Simulation summary

* Mg₅SeTe₄ [I-4, No. 82]: PBEsol bulk modulus 38 GPa
* Ba₂CdSeO₆ [Fm-3m, No. 225]: vdW-DF3-opt2 bulk modulus 121 GPa
* NiTaF₆ [Fm-3m, No. 225]: MACE-MPA-0 (machine-learned potential) bulk modulus 66 GPa
* Nb2RuAl3 [P63/mmc]: PBEsol bulk modulus 178 GPa
* Nb₆FePd [Pm-3, No. 200]: BEEF-vdW bulk modulus 188 GPa
* Hf₄NbWN₆ [Amm2, No. 38]: PBEsol bulk modulus 304 GPa
* Pd2NiIn4 [R-3m]: SevenNet-l3i5 (machine-learned potential) bulk modulus 83 GPa
* PuPb [Cmmm, No. 65]: PBEsol bulk modulus 64 GPa
* Pb₆CdSe₇ [I4/mmm, No. 139]: PET-OMat-S (machine-learned potential) bulk modulus 41 GPa
* TiPtPb [F-43m, No. 216], keeping the HfPtPb lattice: PET-OMAD-S (machine-learned potential) bulk modulus 95 GPa
* Ba2VO3H [Immm]: PBEsol bulk modulus 103 GPa
* Na₂Sn₂O₅ [C2/m, No. 12]: MACE-MPA-0 (machine-learned potential) bulk modulus 55 GPa